Computed values

According to r2SCAN, BaMgAgAs2 (I-4m2) has a Mg quadrupolar coupling magnitude of 1.45 MHz, a max. NQR freq. (Mg) of 0.434 MHz, a Vzz(Ag) of -0.07 ×10²¹ V/m², a silver electric field gradient (EFG) asymmetry parameter of 0.00, a Vzz(As) of 12.3 ×10²¹ V/m² and an arsenic electric field gradient (EFG) asymmetry parameter of 0.85.